| Crystal | Symmetry | Method | Calculated width of the largest electronic gap close to E$_F$ [eV] | Calculated energy separation between the highest filled and lowest empty states [eV] |
|---|---|---|---|---|
| TiHfGe$_2$O$_8$ | Immm, No. 71 | LAK | 2.229 | 2.229 |
| Hf$_2$Si$_3$C$_5$ | Cm, No. 8 | r²SCAN | 1.057 | 1.057 |